Calculated properties

WTaS2Se2 [P-6m2] by PBE+D3(BJ) → volume 19 Å³/atom
Cd6S5Se [P3m1], +1.6% equibiaxial strain in (10-10) by optB88-vdW → calculated smallest direct gap 0.467 eV
V2Si3C3Sn2 [P3m1] by rev-vdW-DF2 → density of states within about 0.2 eV of the Fermi level 0.712 states/eV per atom, spin polarisation near the Fermi level 11.30 %, largest spin moment on one atom 1.670 μB
NiAl2 [Immm], -1.6% equibiaxial strain in (001) by DFT-PBE (remark: without LO-TO splitting) → highest zone-center phonon 434 cm-1